Calculated properties

Q: What does r2SCAN+rVV10 give for rhombohedral YInGa₂Cl₆ in No. 146?
A: The mn* parallel to the (001) plane is 2.2 m₀ and the electron effective mass me* along the c direction is 1.5 m₀.